| crystal | space group | system | functional | surface energy [J/m2] |
|---|---|---|---|---|
| Ac3FeAl2O9 | C2/m | (001) surface | r2SCAN+U | 1.57 |